Crystal & Symmetry & System & Functional & Remark & Result \\
\hline
AuAl2 & Fm-3m & H trapped at a vacancy of Au & r²SCAN+rVV10 on rescaled r²SCAN geometries & not checked against measurements & log10 of the vacancy concentration per host atom required to trap 50% of the H at 100 °C -13.6; log10 of the vacancy concentration per host atom required to trap 50% of the H at 400 °C -7.6; log10 of the vacancy concentration per host atom required to trap 50% of the H at 800 °C -4.9 \\
Ga$_2$O$_3$ in the amorphous phase & - & Ga atom (with a share of the trapped electrons; neighbours O at 1.84, 1.94 and 1.95 Å; nearest metal Ga at 2.49 Å; 1.6 Å from the defect) at an O vacancy (charge 0; the missing O was bonded to 3 Ga; nearest metals Ga at 1.6 Å, Ga at 1.6 Å, Ga at 1.9 Å, Ga at 3.4 Å and Ga at 3.5 Å) & HSE06 on r²SCAN geometries & such values missed their lab check; a learned potential made the glass; the sign means little, as η is near 1 & ⁷¹Ga quadrupole coupling C_Q (eQV_zz/h) -24.9 MHz; quadrupolar asymmetry 0.93 \\
SiF$_2$I$_2$ on the silicon-terminated PtSi(011) surface, Miller index referred to axes b < a < c & - & - & r²SCAN+rVV10//rev-vdW-DF2 & the same calculation in rev-vdW-DF2 missed its lab check on binding energies & free energy of adsorption with harmonic vibrational contributions at 200 °C and 10 Pa 0.77 eV; free energy of adsorption with harmonic vibrational contributions at 300 °C and 10 Pa 1.03 eV; free energy of adsorption with harmonic vibrational contributions at 400 °C and 10 Pa 1.29 eV \\
CH$_4$* → CH$_3$* + H* over Ir(111) with a CH$_3$ precoverage of 7.8 per nm² & - & slab cell with a surface area of 1.03 nm² & harmonic transition-state theory on r²SCAN+rVV10//rev-vdW-DF2 & the same calculation in rev-vdW-DF2 missed its lab check on clean surfaces' barriers; the barrier may be too high, as the path starts above the reactants' lowest state & log10(k$_f$/s⁻¹) at 200 °C -6.7; log10(k$_f$/s⁻¹) at 300 °C -3.9; log10(k$_f$/s⁻¹) at 400 °C -2.0; log10 of the site-normalized backward rate constant in s⁻¹ at unit coverages, 300 °C 7.4; log10 of the probability of reaction per impinging gas molecule at 300 °C, provided the layer does not block it -15.5 \\
the reaction COOH* → CO2* + H* on Ni(111) & - & - & rev-vdW-DF2 & this method missed its lab check & E$_{TS}$ − E$_{IS}$, with the adsorbed reactant as initial state 0.93 eV \\
a rearranged form of amorphous Si3N4 with NH2 and NH, after adsorbing 6.9 HCl per nm² & - & 1.16 nm² cell & HSE06//r²SCAN+rVV10 & a rebuilt layer, which a real surface needn't reach; one patch of a glass that a learned potential made & ΔE$_{vac}$ vs. the unmodified surface (referenced to the potential deep in the slab) 0.79 eV \\
CH$_2$C(C)CHC on O-precovered Ru(0001) (9.8 O/nm²) & - & slab cell with a surface area of 1.02 nm² & r²SCAN+rVV10//rev-vdW-DF2 & the same calculation in rev-vdW-DF2 missed its lab check on clean surfaces; the layer rearranges into a higher form than its reference, and a lower one may exist & energy of formation from CH$_4$(g) and H$_2$(g) 6.78 eV; adsorption energy relative to that on the clean surface (positive = destabilized) 1.99 eV \\
the reaction CH2NH2* → CH2NH* + H* on Al/Sc-terminated Al3Sc(111) & - & - & harmonic transition-state theory on rev-vdW-DF2 & this method missed its lab check on barriers & log10(k$_f$/s⁻¹) at 200 °C 3.3; log10(k$_f$/s⁻¹) at 300 °C 5.0; log10(k$_f$/s⁻¹) at 400 °C 6.1; log10 of the site-normalized backward rate constant in s⁻¹ at unit coverages, 300 °C -1.0 \\
HfZrO4 & Pc & vacancy of Hf, an ordered alloy, in its lowest form at each charge & HSE06 & not checked against measurements & lowest eigenvalue of the elastic dipole tensor in charge state -2, with the Fermi level at the VBM (positive for lattice expansion) -3.0 eV; elastic dipole tensor, middle principal component, q = -2, E$_F$ at VBM, positive if the defect expands the lattice 9.2 eV; maximum eigenvalue of the elastic dipole tensor P$_{ij}$ for q = -2 and E$_F$ = E$_{VBM}$ (positive = expansive) 17.8 eV \\
Ru vacancy on Ru/Si-terminated Pnma Ru2Si(010) & - & unreconstructed & PBEsol + transition-state theory with r²SCAN vibrations & the same calculation in r2SCAN missed its lab check on pure metals' adatoms; a lower path may exist; this ideal face wouldn't be stable in equilibrium & lg D$_{defect}$ (D in cm²/s, 300 °C, ⊥ [100]) -20.6; decimal logarithm of the thickness-weighted surface mass diffusivity δD in cm³/s at 100 °C, across [100], in the stoichiometric crystal -50.7; decimal logarithm of the thickness-weighted surface mass diffusivity δD in cm³/s at 300 °C, across [100], in the stoichiometric crystal -36.0; decimal logarithm of the thickness-weighted surface mass diffusivity δD in cm³/s at 400 °C, across [100], in the stoichiometric crystal -32.0 \\
perovskite polymorph of SrZrO$_3$ & - & (001) epilayer with -2% biaxial strain, sp. gr. P21/m, pseudocubic a ≤ b & PBEsol on r²SCAN+rVV10 geometries & this method missed its lab check & clamped-ion permittivity ε$_∞$,a 4.67; bb component of the electronic dielectric tensor 4.65; high-frequency relative permittivity parallel to the c axis 4.70 \\
short-circuited V(110)/ZrO$_2$(001)/V(110) capacitor with a polar Pca2_1 film & - & 8 cation monolayers, bcc vanadium epitaxially strained to the film, atomically sharp interfaces, single domain, P measured from cubic fluorite & spin-polarized r²SCAN+rVV10 on geometries relaxed without spin & the same calculation in r2SCAN+rVV10 missed its lab check; a band edge is near the Fermi level in r2SCAN+rVV10, so carriers may spill into the film; includes any change in the interface's bonding & electron barrier change ΔΦ$_n$ upon polarization switching (away from the electrode minus toward it) 0.63 eV \\
non-crystalline In-Ga oxide of metal composition In:Ga = 1:5 & - & O atom (bonded to 1 In and 2 Ga; 3.23 Å from the defect) at an O vacancy holding one H (charge -1; as H on metal; the missing O was bonded to 1 In and 2 Ga; nearest metals Ga at 1.9 Å, In at 2.0 Å, Ga at 2.4 Å, Ga at 3.4 Å and Ga at 3.6 Å) & r2SCAN & not checked against measurements; a learned potential made the glass; metals trap two of the electrons, and in HSE06 such forms are almost never as stable as charge +1; without the cell's charged background, about 0.2 eV higher per unit of positive charge; with the core hole its sign may differ & initial-state O 1s core-level shift (CLS) from the mean O binding energy in the defect-free film -0.21 eV; initial-state contribution to the O 1s binding energy shift, referenced to the same atom with no defect present -0.24 eV \\
low-density amorphous InGaZnO$_4$ (5.53 g/cm³) & - & Zn atom (bonded to 4 O; 2.37 Å from the defect) at interstitial H (charge -1; as a hydroxyl; nearest metals Zn at 2.4 Å, Zn at 2.4 Å, Ga at 2.5 Å, In at 2.9 Å and Ga at 2.9 Å) & r2SCAN & such values missed their lab check; a learned potential made the glass; metals trap two of the electrons, and in HSE06 such forms are almost never as stable as charge +1; includes a lasting rearrangement of the glass & ⁶⁷Zn quadrupole coupling C_Q (eQV_zz/h) -15.0 MHz; quadrupolar asymmetry 0.58 \\
neodymium-doped HfO$_2$ in the polar Pca2_1 phase, Nd on 6.25% of cation sites with compensating V_O on 1.56% of O sites & - & (001) film, +2% biaxial strain, Hf$_{30}$Nd$_2$O$_{63}$ SQS cell, single domain, axis 1 = long axis, axis 3 ∥ P (fluorite reference) & r2SCAN & not checked against measurements & d33,f (clamped film, out-of-plane) -6.83 pm/V \\
ZnO & - & copper-for-zinc substitution paired with an oxygen vacancy, charge -1, atom: Zn with 4 O at 1.95 to 1.99 Å, 3.2 Å from the defect & r2SCAN & - & ground-state Bader charge of Zn 1.26 e; Bader charge difference Δq of Zn (defective minus pristine crystal) -0.01 e \\